Calculated properties

formula; system; method; remark; result
β-Si3N4(0001) with respective NH2 and NH surface densities of 6.0 and 6.0 nm⁻²; "reaction Si-N-H* + TaCl5 → Si-N-TaCl4* + HCl (next cycle's ligand exchange; following N-H* + SiCl4 → N-SiCl3* + HCl and then N-SiCl3* + NH3 → N-SiCl2(NH2)* + HCl and then N-SiCl2(NH2)* + NH3 → N-SiCl(NH2)2* + HCl and then N-SiCl(NH2)2* + NH3 → N-Si(NH2)3* + HCl; the grafted Si is bonded to one NH of the surface), 1.50 nm² cell"; HSE06-D3(BJ)//r²SCAN+rVV10 with a ωB97M-V cluster correction; not checked against measurements; "energy of adsorption of the unreacted species (exothermic taken as negative) -1.97 eV; reaction energy from separated reactants to separated products -0.89 eV; relative energy of the adsorbed product state before desorption (separated reactants = 0) -1.21 eV; ΔE for desorption of the volatile product 0.33 eV"
clean GaAs(001)-c(4×4)β; reaction In(CH3)3(g) → In(CH3)2* + CH3* (dissociative adsorption) at the two atoms of one dimer (bare As and bare As), the dimer is the middle one of its block, 1.28 nm² cell; HSE06-D3(BJ)//r²SCAN+rVV10; not checked against measurements; "precursor-state adsorption energy before reaction (negative = bound) -0.78 eV; reaction energy from separated reactants to product -1.70 eV"
α-cristobalite SiO2(101) with 4.9 single silanols per nm²; "reaction O-SbCl2* + H → O-SbCl* + HCl (ligand's removal by a hydrogen atom; following O-H* + SbCl3 → O-SbCl2* + HCl; the grafted Sb is bonded to one O of the surface), 1.63 nm² cell"; ωB97M-V//r²SCAN+rVV10; not checked against measurements; "precursor-state adsorption energy before reaction (negative = bound) 0.04 eV; reaction energy from separated reactants to separated products -0.75 eV; best-site reaction energy including product desorption, from separated reactants to separated products (best of the sites found) -0.90 eV; energy change from separated reactants to products still adsorbed on the surface -1.12 eV; energy cost of desorbing the gaseous product from the surface 0.36 eV"
(111) surface of germanium with every outermost atom terminated by a single hydrogen atom; etch step (*Ge)3GeH + NF2(g) → (*Ge)3Ge• + NHF2(g) (NF2• taking H), 1.25 nm² cell; HSE06-D3(BJ)//r²SCAN+rVV10; not checked against measurements; "adsorption energy of the pre-reaction complex (negative if exothermic) -0.09 eV; reaction energy from separated reactants to separated products -0.15 eV; relative energy of the adsorbed product state (separated reactants = 0) -0.35 eV; energy required to desorb the volatile reaction product 0.20 eV"
Si(100)-2×1 with the dangling bond of every dimer atom saturated by one Cl; "etch step Cl2(g) → Cl (held as an anion, near the surface but with no covalent bond to it) + Cl (on the site's neighbour Si and the site's own Si), with the surface's Si-Si (the named bond) parted (the first reaction of Cl2 near the Si-Si back bond of (*Ge)(*Si)SiCl2; once the site has reacted with 1 Cl2; Ge in place of one of the site's Si neighbours), 1.18 nm² cell"; RPBE//r²SCAN+rVV10; "not checked against measurements; includes the strain of a crowded layer"; "adsorption energy of the pre-reaction complex (negative if exothermic) 0.14 eV; product energy relative to the separated reactants 1.35 eV"